SevenNet-0 (machine-learned potential) gives Zn₃S₂Se (#156) (pressurized to 3 GPa) a lowest ω_opt(Γ) (< 0 if imaginary) of 57.32 1/cm.
DFT (r2SCAN) predicts that KCdSb (P4/nmm) (+3% biaxial strain in the (001) plane) has a direction-averaged in-plane stress σip (positive for tension) of 1.189 GPa.
DFT (PBEsol) gives Cu₂CdSiO₄ (#164) a density of states within about 0.2 eV of the Fermi energy of 0.458 states/eV per atom and a largest on-site spin moment of 0.000 μ_B.
PET-OMAD-S+D3(BJ) (machine-learned potential) predicts that Ga₂AlAs₃ (#156) (+1.5% (0001) biaxial strain) has a lowest ω_opt(Γ) (< 0 if imaginary) of 51.77 1/cm.
DFT (PBEsol) predicts that SnSrTi₂O₆ (#225) has a theoretical density of 5.585 g/cc, a mean nearest-neighbour (NN) spacing of 2.110 Å, a unit-cell edge length a of 7.794 Å and a ⟨d⟩ from the Sn site to its 12 NNs of 2.755 Å.
rev-vdW-DF2 gives Ge₂SnN₄ (#160) (remark: doubtful: it includes the strain energy of another functional's geometry) an enthalpy of formation of 0.03 eV per atom.
DFT (PBEsol) predicts that Mn₇FeNi₈ (#69) has a density of states within about 0.4 eV of the Fermi energy of 0.841 states/eV per atom, a DOS spin polarization near EF of -47.38 % and a largest on-site spin moment of 3.469 μ_B.
DFT (r2SCAN) predicts that PdNi₃GeSi (#156) has a theoretical band gap of 0.00 eV.
DFT (LDA) gives SnTiMoTe₆ (#8) a cell volume per atom of 26.4 Å³ per atom.
DFT (PBEsol) predicts that KBaI2Br (P4/mmm) has a cell volume per atom of 54.6 Å³ per atom.
PBE0@PBE predicts that Ba4HfO6 (R-3c) (on the lattice of Sr4HfO6) has a theoretical minimum direct band gap of 5.456 eV.
RPBE gives K₃Mo₂O₇Br (#194) (remark: doubtful: it includes the strain energy of another functional's geometry) an enthalpy of formation of -1.98 eV per atom.